DFT-r2SCAN gives Mg3Rh4Ga (P4/mmm) a calculated band gap of 0.00 eV.